crystal; symmetry; method; result
Gd2AuAs2; P63/mmc; r²SCAN; formation energy from the elements -1.27 eV/atom
AgCuSe; Pnma; r2SCAN+rVV10; bulk modulus B 55 GPa
Rb2HgF4; I4/mmm; HSEsol; average volume per atom 20.1 Å³ per atom
Cs2NaLaH6; Fm-3m; GGA-PBE; "volumetric mass density 3.28 g/cc; decomposition energy (negative if stable) 131 meV/atom; cohesive energy E_c 2.24 eV/atom"
BaPb4Sb2Te3; R-3m; optB86b-vdW; formation energy from the elements -0.40 eV/atom
Pd2ThO6; P-31m; r2SCAN+rVV10; formation energy from the elements -1.70 eV/atom
CaBe2AsP; P2/m; HSE; computed band-gap energy 1.19 eV
orthorhombic LuFeO3; Pnma; r2SCAN+U; weak magnetic polarization (μ0M) 11.2 mT
RbMnF4; P-1; r2SCAN+U+rVV10; formation energy from the elements -2.91 eV/atom
Ba2Ni3Si3P6; R32; r²SCAN; "volumetric mass density 4.58 g/cc; decomposition energy (negative if stable) 125 meV/atom; cohesive energy E_c 4.32 eV/atom; DOS at the Fermi level 0.29 per eV per atom"
PtTeSe; P21; r2SCAN+D3; magnetic moment 0.00 Bohr magnetons per atom
Tl2MnF6; Fm-3m; r2SCAN+U; formation energy from the elements -2.40 eV/atom
Ni2O3; R-3c; r2SCAN+U; magnetic energy difference ΔE = E_other − E_FM (lowest-energy other order) 35.6 meV per magnetic atom
CsGaSe2-mC16; -; HSEsol; computed band-gap energy 3.51 eV
Mn4OSe3; I-42m; BEEF-vdW; average volume per atom 21.5 Å³ per atom
K2S3; Cmc21; DD-r2SCANH; computed band-gap energy 3.42 eV
RbMgP; P63/mmc; r2SCAN+rVV10; "volumetric mass density 2.65 g/cc; decomposition energy (negative if stable) 160 meV/atom; cohesive energy E_c 2.70 eV/atom"
Tl2TeS2; Pnnm; GGA-PBE; formation energy from the elements -0.21 eV/atom
Zr7Ni2Te2; Imm2; r²SCAN; bulk modulus B 110 GPa
(SOCl2)2(Cl2); P-1; r2SCAN+D4; formation energy from the elements -0.57 eV/atom
LuRh3IrB4; P21/m; r²SCAN; "volumetric mass density 11.50 g/cc; decomposition energy (negative if stable) 33 meV/atom; cohesive energy E_c 6.44 eV/atom; DOS at the Fermi level 0.42 per eV per atom"
AcFeO3; Imma; r2SCAN+U; formation energy from the elements -2.85 eV/atom
Mg5In; Cm; r²SCAN; average volume per atom 23.1 Å³ per atom
Ba3ThSe7; Imm2; HSE; computed minimum direct band gap 1.86 eV